Simulation summary

formula; case; method; remark; isotropic component of the ⁹¹Zr hyperfine tensor [MHz]
monoclinic ZrO2; (C_O + Si_Zr) complex, charge -1, spin 1/2, on the O site with 4 Zr at a mean 2.21 Å, about C1 symmetry, nucleus: Zr with 6 O at 2.07 to 2.31 Å and 1 C at 2.57 Å, 2.57 Å from the atom with the most spin; PBEsol on HSE06 geometries; "this charge is never the stable one; the isotropic part is numerically unsure by about 3 MHz; the isotropic part lacks core polarization"; -10.0